According to HSE06 on r²SCAN geometries (VASP), Al-site Sb at the (111) ISF in cubic aluminum nitride (AlN) (space group F-43m) (charge q = 0, vs. the same site in the bulk crystal) (remark: not checked against measurements) has a site energy (0.3 Å from the fault's middle towards the cation face, in hexagonal stacking) of 0.449 eV, a site energy (2.2 Å from the fault's middle towards the anion face, in hexagonal stacking) of 0.151 eV and a site energy (4.7 Å from the fault's middle towards the anion face, in cubic stacking) of 0.014 eV.